rhombohedral CuZnVO4 (10-10) (R3) was studied in r2SCAN+U+rVV10, where its surface energy equals 0.91 J/m2.

triclinic BaHg2(AsO4)2 (010) (P-1) was studied in DFT (r2SCAN), where its surface energy equals 0.42 J/m2.